Computed values

RbGaH$_{4}$ (space group F$\bar{4}$3m, cubic) ((111) in-plane biaxial strain of +0.5%) was studied in PBE0, where its calculated direct gap E$_{g}$,dir equals 6.828 eV. CdZn$_{7}$Se$_{2}$Te$_{6}$ (space group Pmm2, orthorhombic) was studied in PBEsol, where its calculated direct gap E$_{g}$,dir equals 0.901 eV.